| compound | system | theory | remark | result |
|---|---|---|---|---|
| the gas-phase dissociative electron attachment e⁻ + Ru(CO)3(PMe3) → Ru(CO)2(PMe3)⁻ + CO | - | B2GP-PLYP-D3(BJ)//ωB97X-D3(BJ) | not checked against measurements | thermodynamic threshold energy at 0 K 0.79 eV |
| AbA BcB CaC AbA homostructure of 4 MoS₂ monolayers | sites lettered from the bottom, anions in capitals | HSE06-D3(BJ) on r2SCAN+rVV10 geometries | not checked against measurements | Δφ (electrostatic potential in vacuum, above minus below) -152.8 mV; 2D sheet polarization normal to the plane (positive toward the top) -1.353 pC/m |
| amorphous Al2SiO5 | reaction Si-O + H2O → Si-OH + H-O of one molecule with one Si-O bond, at one 1.61 Å bond picked for a low product, with the attacked Si bonded to 4 O, and the leaving O to 1 Si and 1 Al at an angle of 113° to the bond | r2SCAN on r2SCAN+rVV10 geometries | barely checked against measurements; a learned potential made the glass; other bonds change too; probably about 0.2 eV too low, to judge by coupled cluster on molecules; the search is unsure in glasses with a metal; the highest of 2 saddles; a higher saddle may lie on the way | reaction barrier measured from the free molecule and the empty glass 0.50 eV |
| gaseous Ge(OH)2 | name: dihydroxogermanium | ωB97X-D3(BJ) | - | minimum Ge–O distance between central atom and ligand 1.775 Å; maximum centre-to-ligand Ge–O distance 1.799 Å; oxygen–germanium–oxygen angle 95 deg |